{"formula": "α-cristobalite SiO2(101) surface with 4.9 single silanol groups per nm²", "case": "band of the bend of CH bonded to two C and Hf (mixed with the C-C stretch of CH bonded to two C and Hf; the 3rd highest in wavenumber of 6 such; 2 modes per cell) at the reacting site before the step O-Hf(C5H5)(NMe2)(OH)* + H2O → O-Hf(C5H5)(OH)2* + HNMe2 (earlier: HfCp(NMe2)3 binds at O-H and loses NMe2 as HNMe2, then H2O replaces the grafted group's NMe2 with OH, releasing HNMe2), cell covering 1.6 square nanometres", "xc": "PBEsol", "remark": "such values missed their lab check in r2SCAN+rVV10", "harmonic vibrational frequency (intensity-weighted average) [cm^-1]": 1046}
{"formula": "β-Si3N4(0001) functionalized with NH2 at 6.0/nm² and NH at 6.0/nm²", "case": "gain peak (mostly the Mo-N stretch of N bonded to Mo and Si) in the infrared difference spectrum (after less before, reacting groups only, field normal to the surface, 20 cm-1 line width) of the step N-MoF5* + NH3 → N-MoF4(NH2)* + HF (earlier: MoF6 binds at N-H and loses F as HF; one surface proton had also moved), cell covering 1.5 square nanometres", "xc": "r2SCAN+rVV10", "remark": "such values missed their lab check in r2SCAN+rVV10; the product may have lower forms", "harmonic wavenumber [cm^-1]": 1089}
{"formula": "hydroxyl-terminated α-Al2O3(0001) (15.3 μ-OH/nm²)", "case": "band of the antisymmetric deformation of CH3 bonded to Si (mixed with the antisymmetric deformation of CH3 bonded to N; 4 modes per cell) at the reacting site before the step O-H* + O-SiMe2(NMe2)* → (O)2SiMe2* + HNMe2 (earlier: SiMe2(NMe2)2 binds at O-H and loses NMe2 as HNMe2), cell covering 1.4 square nanometres", "xc": "PBEsol", "remark": "such values missed their lab check in r2SCAN+rVV10", "harmonic vibrational frequency (intensity-weighted average) [cm^-1]": 1402}
{"formula": "adsorbate-free Ru(0001)", "case": "gain peak (mostly the symmetric C-H stretch of CH3 bonded to Al) in the infrared difference spectrum (after less before, reacting groups only, field normal to the surface, 20 cm-1 line width) of the step AlMe3 → AlMe2* + Me*, cell covering 1.0 square nanometres", "xc": "r2SCAN+rVV10", "remark": "such values missed their lab check in r2SCAN+rVV10; the product may have lower forms", "harmonic wavenumber [cm^-1]": 2999}
{"formula": "otherwise H-covered Si(001)-2×1", "case": "band of the rock of SiH3 bonded to Si (2 modes per cell) at the reacting site after the step Si2H6(g) → SiH3* + SiH3* (at the two atoms of one dimer (bare Si and bare C)), 2.4 nm² cell", "xc": "PBEsol", "remark": "the product may have lower forms", "harmonic vibrational frequency (intensity-weighted average) [cm^-1]": 482}
{"formula": "hafnium oxide", "sg": "Pca2_1, orthorhombic", "case": "(H_i–Sr_Hf) defect complex, charge -3, C1 symmetry, local vibrational mode: the 2nd highest of 3", "xc": "r2SCAN", "harmonic wavenumber [cm^-1]": 1291, "harmonic vibrational frequency of the deuterated defect (H → D) [cm^-1]": 935}
{"formula": "amorphous InGaZnO4 surface model (OH coverage = 6.9 nm⁻²)", "case": "band of the O-H stretch of weakly hydrogen-bonded OH bonded to two Zn (one mode per cell) at the reacting site after the step O-H* + SiH3(NiPr2) → O-SiH3* + HNiPr2, cell covering 1.2 square nanometres", "xc": "r2SCAN+rVV10", "remark": "such values missed their lab check in r2SCAN+rVV10; one small patch, and a learned potential made the glass; the product may have lower forms", "harmonic wavenumber [cm^-1]": 3692, "harmonic band position after H → D exchange [cm^-1]": 2688}
{"formula": "4H-silicon carbide", "case": "(O_i–P_Si) defect complex, 4H polytype, charge -1, Cs symmetry, local vibrational mode: the highest of 5, mostly of atoms other than the defect's O and P, in a phonon gap", "xc": "HSE06 at r2SCAN's lattice", "remark": "its lab check passed, but had no case like this", "harmonic wavenumber [cm^-1]": 711}
{"formula": "Ga2O3(010) (β phase, clean surface)", "case": "gain peak (mostly the Mo-O stretch of O bonded to Mo) in the infrared difference spectrum (after less before, reacting groups only, field normal to the surface, 20 cm-1 line width) of the step MoO2Cl2 → MoO2Cl* + Cl*, cell covering 1.4 square nanometres", "xc": "r2SCAN+rVV10", "remark": "such values missed their lab check in r2SCAN+rVV10; other bonds also changed, which the equation doesn't show; the product may have lower forms", "harmonic wavenumber [cm^-1]": 1039}